Simulation summary

Formula	Symmetry	System	Method	Energy of substitution [eV]
Ti2ZnN	P6_3/mmc	point defect Ru_Zn, 1 in 8	DFT (PBEsol)	0.45
Ti2WAl	Fm-3m	point defect Zr_Ti, 1 in 16	r²SCAN+SOC	0.54